At the HSE06 level, trigonal Mg3HgSe3Te (space group No. 156) (+1.2% (11-20) biaxial strain) shows a strain along the (11-20) plane normal of -1.153 %.

At the r2SCAN level, In2Ga3P3As2 (space group R3m) (+1.5% biaxial strain in the (11-20) plane) shows a strain along the (11-20) plane normal of -0.831 %.

According to r2SCAN, In5GaP5As (space group P3m1) (-2% biaxial strain in the (11-20) plane) has a strain along the (11-20) plane normal of 1.470 %.

According to r2SCAN, wurtzite magnesium selenide (space group No. 186) (+2.4% (11-20) biaxial strain) has a strain along the (11-20) plane normal of -2.171 %.

At the r2SCAN level, Hg3ZnSe4 (space group R3m) (+2% biaxial strain in the (11-20) plane) shows a strain along the (11-20) plane normal of -1.977 %.

At the r2SCAN level, trigonal NbTaHfC3 (space group No. 156) (+2.4% (11-20) biaxial strain) shows a strain along the (11-20) plane normal of -1.257 %.

At the r2SCAN level, WC-type molybdenum phosphide (+1% (11-20) biaxial strain) shows a strain along the (11-20) plane normal of -0.734 %.

According to r2SCAN, trigonal In2CuAgNi2 (space group No. 156) (-3% (11-20) biaxial strain) has a strain along the (11-20) plane normal of 3.006 %.

According to r2SCAN, hexagonal RuB (ruthenium monoboride) (space group No. 187) (+2.4% (11-20) biaxial strain) has a strain along the (11-20) plane normal of -1.349 %.

At the r2SCAN level, smithsonite (zinc carbonate) (-1% (11-20) biaxial strain) shows a strain along the (11-20) plane normal of 0.780 %.

At the r2SCAN level, bromellite (beryllium oxide) (-0.75% (11-20) biaxial strain) shows a strain along the (11-20) plane normal of 0.354 %.

At the r2SCAN level, rhombohedral perovskite AlBiO3 (+1.6% (11-20) biaxial strain) shows a strain along the (11-20) plane normal of -0.678 %.